Crystal; Symmetry; Case; Method; Remark; Result
CH₂OH* dissociation into CH₂* and OH* on Ru(101̄1); -; -; optB88-vdW//rev-vdW-DF2; the same calculation in rev-vdW-DF2 missed its lab check; E_a from the adsorbed reactant 0.45 eV
(101̄0) face of AlN with one F adsorbed on each topmost Al site and one H on each topmost N site; -; etch step *AlF + HF(g) → *AlF-F + H (on 1 N) (HF splitting its H-F bond), 0.93 nm² supercell; rev-vdW-DF2//r2SCAN+rVV10; "not checked against measurements; a higher saddle may lie on the way; the saddle covers only a later part of the step"; "intrinsic activation barrier (referenced to the adsorbed reactants) 1.64 eV; energy of the transition state with respect to the infinitely separated reactants 1.18 eV"
H-terminated Si₀.₅Ge₀.₅(100)-(2×1) surface with one H per dimer atom; -; etch step H2O2(g) → H2O (near the surface, with no covalent bond to it) + O (on its neighbour Si and the site's own Ge), with the surface's Si-Ge (the named bond) parted (the first reaction of H2O2 near the Ge-Si dimer bond of (*Ge)2(*SiH)GeH), surface unit cell of 1.22 nm²; HSE06-D3(BJ)//r2SCAN+rVV10 with a ωB97M-V cluster correction; "not checked against measurements; one random arrangement of the alloy"; "E_ads before reaction (negative = bound) -0.24 eV; ΔE_rxn (separated reactants → product) -4.83 eV"
GaAs (F-43m) with Se on 3.7% of the As sites (8.1×10²⁰ cm⁻³); -; periodic array of neutral dopants, at the undoped r2SCAN lattice, no spin-orbit coupling; TASK on r2SCAN geometries; the same calculation in HSE06 missed its lab check; calculated shift in band-gap energy when the undoped host is given as many electrons, balanced by a uniform positive background charge -0.015 eV
monoclinic ZrO₂ (P21/c) alloyed with La and W at 6.25% and 3.12% of the metal sites, respectively; -; zero external stress, random alloy modelled by one Zr₂₉La₂WO₆₄ SQS; r2SCAN+rVV10; -; "mass per unit volume 6.020 g/cm3; effective polar phonon frequency ω_eff 331 1/cm"
gas-phase reaction GeH3(CF3) → GeH2(CF3) + H; -; -; a collision-limit estimate on PBE0-D3(BJ); not checked against measurements; "upper-limit estimate of log10(k_∞ / s⁻¹) at T = 200 °C -20.7; upper-limit estimate of log10(k_∞ / s⁻¹) at T = 300 °C -14.1; upper-limit estimate of log10(k_∞ / s⁻¹) at T = 400 °C -9.4"
HfF₄ (100) surface; -; reaction Hf* + 4 F* + PMe3(g) → Hf vacancy + HfF4(PMe3)(g) at a top Hf atom (originally bonded to 6 F), surface unit cell of 1.52 nm²; rev-vdW-DF2//r2SCAN+rVV10; not checked against measurements; overall reaction energy per removed atom 1.84 eV
gaseous La(OH)2; -; name: dihydroxolanthanum; ωB97M-V//ωB97X-D3(BJ); not checked against measurements; "VIE 5.00 eV; adiabatic ionization potential 4.86 eV; EA (vertical) 0.58 eV; adiabatic electron affinity (EA_a) 0.58 eV; VDE of the anion 0.63 eV"
a-InGaZnO₄ at a low density of 4.75 g/cm³; -; "Ga atom (neighbours O at 1.81, 1.85 and 1.87 Å; H at 1.60 Å; nearest metal Zn at 2.84 Å; 1.6 Å from the defect) at an O vacancy holding one H (charge -1; as H on metal; the missing O was bonded to 2 In and 1 Ga; nearest metals Ga at 1.8 Å, In at 2.2 Å, Zn at 2.7 Å, Ga at 3.0 Å and In at 3.2 Å)"; HSE06 ΔSCF on r2SCAN geometries; "not checked against measurements; a learned potential made the glass; it may ionize in a larger cell; metals trap two of the electrons, and in HSE06 such forms are almost never as stable as charge +1; without the cell's charged background, about 0.2 eV higher per unit of positive charge"; Ga 2p core-level binding energy shift relative to the Ga average in the defect-free film -0.03 eV
ZrO2; P42/nmc; Se on O's site, in the growth that favours it most, with chemical potentials relative to the elements of -1.51 eV for Se and -4.72 eV for O; r2SCAN with HSE06 band edges; "an unsure finite-size correction; not checked against measurements"; energy of formation for net charge +6 with the electron chemical potential at the VBM -10.96 eV
β-Si₃N₄; -; (Ge_Si + V_N) complex, charge 0, spin 1/2, on the N site with 3 Si at a mean 1.73 Å, about Cs symmetry, nucleus: N with 3 Si at 1.73 to 1.75 Å, 3.69 Å from the atom with the most spin, mean of 2 alike; HSE; -; "¹⁴N principal hyperfine coupling constant (smallest in magnitude) 7.33 MHz; ¹⁴N principal hyperfine coupling constant (middle by magnitude) 7.45 MHz; largest-magnitude principal component of the nitrogen-14 hyperfine interaction 10.1 MHz; core polarisation term of the ¹⁴N isotropic HFCC -0.57 MHz"
HI(a) → H(a) + I(a) on the Mo(110) surface predosed with oxygen to a coverage of 10.7 atoms/nm²; -; 1.12 nm² surface supercell; r2SCAN+rVV10//rev-vdW-DF2; "the same calculation in rev-vdW-DF2 missed its lab check on clean surfaces' barriers; the layer has a lower arrangement that the search missed; the saddle is mainly another motion than the bond's breaking; the clean surface's value is doubtful"; ΔE_TS relative to the clean surface (gas-phase reference for both) 0.37 eV